compound  case  method  remark  result
interstitial H in amorphous In-Ga-Zn oxide (In:Ga:Zn = 4:1:1)  174-atom sample no. 1, Fermi level at the conduction band minimum, against ½H2  DD-PBE0  a learned potential made the glass; not checked against measurements; includes a lasting rearrangement of the glass  formation energy of the charge -1 defect at its most stable site as an OH group with two electrons trapped alongside -0.02 eV
an O vacancy in amorphous In-Ga-Zn oxide (In:Ga:Zn = 1:1:4)  156-atom sample no. 2, Fermi level at the conduction band minimum, against ½O2  HSE  a learned potential made the glass; not checked against measurements  formation energy of the most favorable site in the 0 charge state 2.72 eV
interstitial hydrogen in amorphous indium zinc oxide (In:Zn = 1:2)  156-atom sample no. 3, Fermi level at the conduction band minimum, against ½H2  HSE06 (relaxed in HSE06)  a learned potential made the glass; not checked against measurements; includes a lasting rearrangement of the glass  formation energy of the charge -1 defect at its most stable site as an OH group with two electrons trapped alongside -0.16 eV
O-site vacancy in 3:1 In:Ga amorphous oxide (cation atomic ratio)  180-atom sample no. 5, Fermi level at the conduction band minimum, against ½O2  r²SCAN  a learned potential made the glass; not checked against measurements; corrected for the glass's own relaxation  formation energy of the most favorable site in the +2 charge state 1.00 eV
H_i in a-In-Ga-Zn-O (In:Ga:Zn = 3:1:1)  168-atom sample no. 8, Fermi level at the conduction band minimum, against ½H2  HSE  a learned potential made the glass; not checked against measurements  formation energy of the most favorable site in the +1 charge state -1.56 eV; minimum formation energy across sites in the -1 charge state, excluding non-hydride configurations at -1 1.12 eV
interstitial hydrogen in amorphous gallium zinc oxide (Ga:Zn = 2:1)  168-atom sample no. 4, Fermi level at the conduction band minimum, against ½H2  HISS  a learned potential made the glass; not checked against measurements; includes a lasting rearrangement of the glass  formation energy of the charge -1 defect at its most stable site as an OH group with two electrons trapped alongside -0.21 eV
an O vacancy in amorphous Ga-Zn oxide (Ga:Zn = 1:5)  150-atom sample no. 5, Fermi level at the conduction band minimum, against ½O2  r²SCAN  a learned potential made the glass; not checked against measurements  formation energy of the most favorable site in the +2 charge state 2.74 eV; formation energy of the most favorable site in the 0 charge state 3.03 eV
H_i in a-InGaZnO4  168-atom sample no. 8, Fermi level at the conduction band minimum, against ½H2  r²SCAN  a learned potential made the glass; not checked against measurements  formation energy of the most favorable site in the +1 charge state -1.24 eV; minimum formation energy across sites in the -1 charge state, excluding non-hydride configurations at -1 0.89 eV
O-site vacancy in 2:1 In:Ga amorphous oxide (cation atomic ratio)  180-atom sample no. 8, Fermi level at the conduction band minimum, against ½O2  r²SCAN  a learned potential made the glass; not checked against measurements  formation energy of the most favorable site in the +2 charge state 1.18 eV
vacant O site in amorphous In–Ga–Zn oxide (In:Ga:Zn = 2:1:3)  162-atom sample no. 3, Fermi level at the conduction band minimum, against ½O2  HSE06 (relaxed in HSE06)  a learned potential made the glass; not checked against measurements; corrected for the glass's own relaxation  formation energy of the most favorable site in the +2 charge state 1.48 eV
O-site vacancy in 1:1 In:Zn amorphous oxide (cation atomic ratio)  162-atom sample no. 6, Fermi level at the conduction band minimum, against ½O2  r²SCAN  a learned potential made the glass; not checked against measurements  formation energy of the most favorable site in the +2 charge state 1.66 eV
O-site vacancy in 1:2 In:Ga amorphous oxide (cation atomic ratio)  180-atom sample no. 4, Fermi level at the conduction band minimum, against ½O2  DD-PBE0  a learned potential made the glass; not checked against measurements  formation energy of the most favorable site in the 0 charge state 2.77 eV